{"compound": "Ag3Sn (100) [Pmmn]/NbO (110) [Pm-3m]", "method": "r2SCAN+rVV10", "separation work [J/m^2]": 1.52, "shortest interatomic distance across the interface [Å]": 2.52, "ΔΦ (Ag3Sn relative to NbO) [eV]": 1.97}